Calculated properties

zirconium digermanide(010) surface (Cmcm) by r²SCAN -> surface energy 1.36 J/m^2
NiCu4Ge(102) surface (P4/nmm) by r²SCAN -> surface energy 1.56 J/m^2
CaMgCd2S4(032) surface (Pc) by r2SCAN+rVV10 -> surface energy 0.61 J/m^2
La3In5O12(110) surface (Ia-3d) by r²SCAN -> surface energy 1.57 J/m^2
BiCu2SbS4(103) surface (Pmn2_1) by r2SCAN+D4 -> surface energy 0.46 J/m^2
TiTa4N5 (P-62m), (11-20) surface by r²SCAN -> surface energy 2.94 J/m^2
Pb15RhS32(011) surface (P1) by r²SCAN -> surface energy 0.30 J/m^2
La2(O2)3(11-20) surface (R-3c) by r²SCAN -> surface energy 0.76 J/m^2